{"compound": "Cu3Si", "space_group": "P63/mmc", "method": "RPBE", "remark": "+0.89 eV on another face", "ΔE(*O) − ΔE(*CO) (GGA-RPBE) [eV]": 0.56}